Crystal  Space group  System  Functional  Theoretical VBM–CBM gap [eV]
Mg2Hg2ZnTe5  R3m  -  HLE17  0.84
V5TaIr2  P-4m2  -  hybrid DFT (HSE06)  0.00
MnCuP4  P2/m  -  DFT (r2SCAN)  0.00
BaSr2Zn3O6  C2  at 1.5 GPa  DD-r2SCANH  5.08